* bare Mo(110) versus methylated amorphous SiO<sub>2</sub> (a model of SiOCH), with 2.8 Si-CH<sub>3</sub> and 1.4 OH per nm², initial uptake of bis(ethylcyclopentadienyl)ruthenium after the inhibitor aniline (100 Pa; a full layer wherever it stays), p<sub>precursor</sub> = 10 Pa: transition-state theory on rev-vdW-DF2//r²SCAN+rVV10 (no better than guessing on published processes) (remark: this method missed its lab check on sticking probabilities; first steps on ideal surfaces, not a film's selectivity; one patch of a glass that a learned potential made; the limits are for a further step that takes 1 s or no time; the slab may have a lower form; this approach missed its lab check on selectivity; uptake on SiOCH is rough) lower estimate of log10 of the relative uptake rate, Mo(110) vs. SiOCH, at T = 150 °C -17.5, lower estimate of log10 of the relative uptake rate, Mo(110) vs. SiOCH, at T = 250 °C -12.9, lower estimate of log10 of the relative uptake rate, Mo(110) vs. SiOCH, at T = 350 °C -11.5, upper estimate of log10 of the uptake rate on Mo(110) relative to SiOCH at 150 °C -3.3, upper estimate of log10 of the uptake rate on Mo(110) relative to SiOCH at 250 °C -3.7, upper estimate of log10 of the uptake rate on Mo(110) relative to SiOCH at 350 °C -3.8